Computed values

According to DFT (r2SCAN), ordered CuGa0.5In1.5 [P-4m2] has a ΔEf of -0.05 eV per atom.